DFT results

1. amorphous InGaZnO4, In atom (bonded to 6 O; 3.52 Å from the defect) at an O vacancy (charge +2; the missing O was bonded to 3 In and 1 Zn; nearest metals In at 2.2 Å, Zn at 2.3 Å, In at 2.4 Å, In at 2.6 Å and Ga at 3.1 Å): HSE06 on r²SCAN geometries (remark: such values missed their lab check, which had only other elements; a learned potential made the glass) quadrupole coupling C_Q of ¹¹⁵In -171 MHz
2. monoclinic HfO2, Mo_i center, net spin 1 μB at charge -3 and 0 μB at charge -4: DD-r²SCAN (remark: one charge is never the lowest (negative U); such values missed their lab check) relaxation energy (charge -3, from the geometry of charge -4) 1.02 eV, Huang Rhys factor (charge -3, from the geometry of charge -4) 45, effective phonon energy (charge -3, along the -3/-4 configuration coordinate) 18 meV, relaxation energy (charge -4, from the geometry of charge -3) 1.06 eV, Huang Rhys factor (charge -4, from the geometry of charge -3) 49, effective phonon energy (charge -4, along the -3/-4 configuration coordinate) 17 meV
3. CH2CH2CH2C(ads) → CHCH2CH2C(ads) + H(ads) on the Ru(0001) surface: rev-vdW-DF2 C-H distance in the transition state (breaking bond) 1.58 Å, magnitude of the transition state's imaginary frequency (rigid slab) 775 cm-1, net Bader charge on the adsorbate in the transition state -0.74 e, zero-point correction to the forward barrier -0.15 eV
4. F on O's site in amorphous Ga2O3, at an O site originally bonded to Ga at 1.82 Å, Ga at 1.87 Å, Ga at 2.16 Å: HSE06 (relaxed in HSE06) (remark: a learned potential made the glass; not checked against measurements; one site in one model) reaction energy of filling the O vacancy (negative if favourable) (from ½F2, charge 0 when empty and +1 when filled, Fermi level at the conduction band minimum) -3.67 eV, reaction energy of filling the O vacancy (negative if favourable) (from ½F2, charge +2 when empty and +1 when filled, Fermi level at the conduction band minimum) -5.06 eV